formula & system & method & remark & average length of bonds to N [Å] \\
\hline
monoclinic P21/c ZrO2 with 3.12% anion-site N doping and 1.56% of O sites vacant for charge compensation & pseudomorphic to the polar phase's (111) plane biaxially strained by -2%, adopting its own minimum-energy orientation, Zr32O61N2 cell & r2SCAN+rVV10 & the monoclinic phase is strongly distorted & 2.132 \\